| Compound | Space group | Theory | Width of the spectral range with hyperbolic behavior [eV] | Chroma | Color coordinate L* | CIE a* | Colour coordinate b* | Minimum plasma energy over polarizations [eV] |
|---|---|---|---|---|---|---|---|---|
| LaCuO3 | R-3c | DFT-r2SCAN | 0.00 | 16 | 69 | 3 | 16 | 4.17 |
| BaSrSi4 | No. 164 | DFT-r2SCAN | 0.00 | 2 | 70 | 1 | 2 | 2.46 |
| YMg3Si4 | Amm2 | DFT-r2SCAN | 0.00 | 2 | 76 | 0.00 | -2 | 3.26 |
| Ni3Pd5 | No. 123 | DFT-r2SCAN | 0.00 | 5 | 86 | 1 | 4 | 5.72 |
| Ni2Rh2Ir | No. 12 | r2SCAN+rVV10 | 0.00 | 3 | 90 | 0.00 | 3 | 4.38 |
| Na2Zn9Al8 | No. 194 | DFT-r2SCAN | 0.00 | 0.0 | 92 | 0.00 | 0.0 | 3.33 |
| Ti3Si | No. 194 | DFT-r2SCAN | 0.00 | 5 | 80 | -2 | 4 | 2.50 |
| SrNd3Te4 | No. 186 | DFT-r2SCAN | 0.08 | 20 | 46 | 19 | -1 | 1.73 |